Simulation summary

[DFT (r2SCAN)] HfRuTe (space group F-43m): magnetic moment = 0.00 Bohr magnetons per atom
[r²SCAN+rVV10] LiTiCoGe (space group F-43m, No. 216): magnetic moment = 0.00 Bohr magnetons per atom
[DFT (r2SCAN)] Tc2CuIn8 (space group P4/mmm, No. 123): magnetic moment = 0.08 Bohr magnetons per atom
[DFT-PBEsol] Li2Zn2InGa5As8 (space group Pmm2, No. 25): magnetic moment = 0.00 Bohr magnetons per atom
[vdW-DF3-opt2] Mg3B4H2 (space group P-3m1, No. 164): magnetic moment = 0.00 Bohr magnetons per atom
[rev-vdW-DF2] molybdite (molybdic oxide): magnetic moment = 0.00 Bohr magnetons per atom
[DFT (r2SCAN)] NaNbTe2 (space group P63/mmc, No. 194): magnetic moment = 0.00 Bohr magnetons per atom
[hybrid DFT (HSE06)] ordered GeAs1.5P0.5 (space group Cm, No. 8): magnetic moment = 0.00 Bohr magnetons per atom
[DFT (r2SCAN)] LiCaH3 (space group Pnma): magnetic moment = 0.00 Bohr magnetons per atom
[r²SCAN+U] BaCu2O4 (space group I41/a, No. 88): magnetic moment = 0.00 Bohr magnetons per atom
[r²SCAN+rVV10] Bi2OSe2 (space group P4/nmm, No. 129): magnetic moment = 0.00 Bohr magnetons per atom
[r²SCAN+rVV10] Si3O6S (space group Cm, No. 8): magnetic moment = 0.00 Bohr magnetons per atom